Simulation summary

Task: estimate the r2SCAN+rVV10 result for the point defect S_Se in α-GeSe (space group Pnma).
Answer: Bader charge of the S atom (defect charge 0) -0.87 e

Q: What does DFT (r2SCAN) give for the point defect S_As in cubic BAs (space group F-43m)?
A: The Bader charge of the S atom (defect charge +1) is -1.11 e and the Bader charge of the S atom (defect charge 0) is -1.09 e.

Q: What does DFT (r2SCAN) give for S on O's site in β-Ga2O3 (space group C2/m) (on the 4i site with 3 Ga neighbours at a mean 1.91 Å)?
A: The Bader charge of the S atom (defect charge +6) is 2.62 e, the Bader charge of the S atom (defect charge +2) is -0.02 e and the Bader charge of the S atom (defect charge 0) is -1.00 e.

Task: estimate the r2SCAN+rVV10 result for the point defect S_Se in γ-InSe (at the 3a Wyckoff position with 3 In nearest neighbours, average distance 2.65 Å).
Answer: Bader charge of the S atom (defect charge 0) -0.92 e